Within rev-vdW-DF2, the reaction Ru(chd)(CO)3* → Ru(cyclo[CH2CHCHCHCHCH])(CO)3* + H* on Ru(10-15) (chd: 1,3-cyclohexadiene) (remark: the barrier may be far too high, as the path may not begin at the reactant's lowest pose; it probably has a faster way to split) is found to have a C-H separation at the saddle point for the dissociating bond of 1.47 Å, a transition-state imaginary-mode wavenumber with immobile slab atoms, sign dropped of 844 1/cm, a net charge on the adsorbate at the saddle point (Bader partitioning) of -1.44 e and a ZPE correction to Ea,fwd of -0.23 eV. Within rev-vdW-DF2, CH₃CH(CH₂)NC(CH₃)O* + O* -> CH₃CH(CH)NC(CH₃)O* + OH* on Co (0001) is found to have a C-H separation at the saddle point for the dissociating bond of 1.49 Å, a transition-state H–O distance for the bond being formed of 1.25 Å, a transition-state imaginary-mode wavenumber with immobile slab atoms, sign dropped of 1558 1/cm, a net charge on the adsorbate at the saddle point (Bader partitioning) of -1.63 e and a ZPE correction to Ea,fwd of -0.14 eV. the reaction CH4* → CH3* + H* on Ir(111) precovered with 5.8 I per nm² (1.03 nm² cell) was studied in rev-vdW-DF2, where its C-H separation at the saddle point for the dissociating bond equals 1.53 Å, its transition-state imaginary-mode wavenumber with immobile slab atoms, sign dropped equals 807 1/cm, its net charge on the adsorbate at the saddle point (Bader partitioning) equals 0.00 e and its ZPE correction to Ea,fwd equals -0.09 eV. CH₃CH₂CH₂CH_ad → CH₃CH₂CH₂C_ad + H_ad on Al-terminated γ-TiAl (110) was studied in rev-vdW-DF2, where its C-H separation at the saddle point for the dissociating bond equals 1.65 Å, its transition-state imaginary-mode wavenumber with immobile slab atoms, sign dropped equals 907 1/cm, its net charge on the adsorbate at the saddle point (Bader partitioning) equals -2.00 e and its ZPE correction to Ea,fwd equals -0.15 eV. Within rev-vdW-DF2, the reaction CH* → C* + H* on Si-terminated C49-TiSi2(021) (axes a < c < b) is found to have a C-H separation at the saddle point for the dissociating bond of 1.61 Å, a transition-state imaginary-mode wavenumber with immobile slab atoms, sign dropped of 1209 1/cm, a net charge on the adsorbate at the saddle point (Bader partitioning) of -2.15 e and a ZPE correction to Ea,fwd of -0.15 eV. Within rev-vdW-DF2, the elementary step cyclo[C(CHCH₃)CHCHCHCH]* + O* -> cyclo[C(CHCH₂)CHCHCHCH]* + OH* on the Rh(111) surface is found to have a C-H separation at the saddle point for the dissociating bond of 1.41 Å, a transition-state H–O distance for the bond being formed of 1.31 Å, a transition-state imaginary-mode wavenumber with immobile slab atoms, sign dropped of 1525 1/cm, a net charge on the adsorbate at the saddle point (Bader partitioning) of -0.81 e and a ZPE correction to Ea,fwd of -0.17 eV. Within rev-vdW-DF2, CHCHCCHCH* + O* -> CHCHCCHC* + OH* on Ni (111) is found to have a C-H separation at the saddle point for the dissociating bond of 1.37 Å, a transition-state H–O distance for the bond being formed of 1.27 Å, a transition-state imaginary-mode wavenumber with immobile slab atoms, sign dropped of 1561 1/cm, a net charge on the adsorbate at the saddle point (Bader partitioning) of -1.68 e and a ZPE correction to Ea,fwd of -0.16 eV. Within rev-vdW-DF2, the reaction CH3NH* → CH2NH* + H* on Ni-terminated δ-Ni2Si(100) (axes b < a < c) is found to have a C-H separation at the saddle point for the dissociating bond of 1.66 Å, a transition-state imaginary-mode wavenumber with immobile slab atoms, sign dropped of 754 1/cm, a net charge on the adsorbate at the saddle point (Bader partitioning) of -0.56 e and a ZPE correction to Ea,fwd of -0.15 eV.